First-principles data

When GeN$_{8}$Si$_{5}$ (Pm) (-1.5% strain applied along the [010] axis) is calculated with PBE, the longest distance from N to its first shell of neighbours is 1.844 Å and the mean transverse strain is 0.272 %.
When Ga$_{6}$N$_{5}$P (Cm) (ε$_{biax}$ = +1% in the (001) plane) is calculated with PBE, the longest distance from N to its first shell of neighbours is 2.060 Å and the strain normal to the (001) plane is -0.707 %.
We ran PBEsol on Al$_{4}$InN$_{6}$Sc (Cm) (ε$_{biax}$ = -1.5% in the (010) plane) and found that its longest distance from N to its first shell of neighbours is 2.183 Å and its strain normal to the (010) plane is 1.321 %.
When Al$_{3}$GaIn$_{2}$N$_{6}$ (Cm) (ε$_{biax}$ = -1.5% in the (001) plane) is calculated with PBEsol, the longest distance from N to its first shell of neighbours is 2.155 Å and the strain normal to the (001) plane is 1.261 %.
When CrN$_{2}$Nb (Pmm2) (-1.2% strain applied along the [001] axis) is calculated with PBEsol, the longest distance from N to its first shell of neighbours is 2.146 Å and the mean transverse strain is 0.252 %.
When N$_{2}$NbTa (C2/m) (ε$_{biax}$ = -1.5% in the (001) plane) is calculated with PBEsol, the longest distance from N to its first shell of neighbours is 2.224 Å and the strain normal to the (001) plane is 1.006 %.
We ran rev-vdW-DF2 on BN (Fmm2) (ε$_{biax}$ = +0.75% in the (010) plane) and found that its longest distance from N to its first shell of neighbours is 1.460 Å and its strain normal to the (010) plane is 0.063 %.
When AlBN$_{2}$ (Amm2) (1 GPa) is calculated with rev-vdW-DF2, the longest distance from N to its first shell of neighbours is 1.560 Å and the change in volume is -2.656 %.
We ran PBE on orthorhombic ZnSiN2 (Pna21) (+1% biaxial strain in the (010) plane) and found that its longest distance from N to its first shell of neighbours is 1.771 Å and its strain normal to the (010) plane is -0.651 %.
When N$_{4}$NbW$_{2}$Zr (Pmm2) (ε$_{biax}$ = -0.5% in the (001) plane) is calculated with r²SCAN, the longest distance from N to its first shell of neighbours is 2.283 Å and the strain normal to the (001) plane is 0.342 %.
We ran PBE on C$_{2}$Hf$_{4}$N$_{3}$Zr (Imm2) (ε$_{biax}$ = +3% in the (001) plane) and found that its longest distance from N to its first shell of neighbours is 2.363 Å and its strain normal to the (001) plane is -1.527 %.
When W3Mo2CrN6 (C2/m) (-1.2% biaxial strain in the (001) plane) is calculated with PBE, the longest distance from N to its first shell of neighbours is 2.238 Å and the strain normal to the (001) plane is 0.869 %.